DFT results

Compound & Symmetry & Theory & Result \\
\hline
Pt2AuZn6 & C2/m & r2SCAN & electric field gradient (EFG) V$_{zz}$ at platinum nuclei -3.42 ×10²¹ V/m²; η$_Q$(Pt) 0.46; electric field gradient (EFG) V$_{zz}$ at gold nuclei 14.6 ×10²¹ V/m²; η$_Q$(Au) 0.30; magnitude of e²qQ/h at the Au site 193 MHz; position of the highest-frequency peak in the gold NQR spectrum 98.1 MHz \\
La$_2$CuAu & Pmc2$_1$ & r2SCAN & electric field gradient (EFG) V$_{zz}$ at gold nuclei -25.3 ×10²¹ V/m²; η$_Q$(Au) 0.44 \\
ZrIrAs & Imm2 & r2SCAN & electric field gradient (EFG) V$_{zz}$ at iridium nuclei 10.5 ×10²¹ V/m²; η$_Q$(Ir) 0.27; magnitude of e²qQ/h at the Ir site 207 MHz; position of the highest-frequency peak in the iridium NQR spectrum 105 MHz \\
IrTe8I5 & P-1 & r2SCAN+rVV10 & electric field gradient (EFG) V$_{zz}$ at iridium nuclei 3.99 ×10²¹ V/m²; η$_Q$(Ir) 0.67; magnitude of e²qQ/h at the Ir site 78.7 MHz; position of the highest-frequency peak in the iridium NQR spectrum 42.2 MHz \\
Ru$_5$AuGa$_6$ & Immm & r2SCAN & electric field gradient (EFG) V$_{zz}$ at gold nuclei -9.47 ×10²¹ V/m²; η$_Q$(Au) 0.81; magnitude of e²qQ/h at the Au site 125 MHz; position of the highest-frequency peak in the gold NQR spectrum 69.1 MHz \\
Hf2MnCoIr2Al2 & P-4m2 & r2SCAN & electric field gradient (EFG) V$_{zz}$ at hafnium nuclei -4.82 ×10²¹ V/m²; magnitude of e²qQ/h at the Hf site 393 MHz; position of the highest-frequency peak in the hafnium NQR spectrum 77.1 MHz \\
PdAuBi6 & R-3 & r2SCAN+rVV10 & electric field gradient (EFG) V$_{zz}$ at palladium nuclei 1.16 ×10²¹ V/m²; magnitude of e²qQ/h at the Pd site 18.6 MHz; position of the highest-frequency peak in the palladium NQR spectrum 5.57 MHz; electric field gradient (EFG) V$_{zz}$ at gold nuclei 10.8 ×10²¹ V/m²; η$_Q$(Au) 0.00 \\
SrPt$_2$ZnSi$_2$ & P$\bar{3}$m1 & r2SCAN & electric field gradient (EFG) V$_{zz}$ at platinum nuclei 13.2 ×10²¹ V/m²; η$_Q$(Pt) 0.00 \\
Zr$_2$Au$_3$ & I4/mmm & r2SCAN & electric field gradient (EFG) V$_{zz}$ at zirconium nuclei -0.27 ×10²¹ V/m² \\
La$_3$PdPt$_2$Pb$_3$ & P$\bar{6}$2m & r2SCAN & electric field gradient (EFG) V$_{zz}$ at palladium nuclei -0.30 ×10²¹ V/m² \\
Sr$_2$AuIn & P4/mmm & r2SCAN & electric field gradient (EFG) V$_{zz}$ at gold nuclei -4.11 ×10²¹ V/m²; η$_Q$(Au) 0.00 \\
LuAuGe & P63mc & r2SCAN & electric field gradient (EFG) V$_{zz}$ at gold nuclei 9.86 ×10²¹ V/m²; η$_Q$(Au) 0.00 \\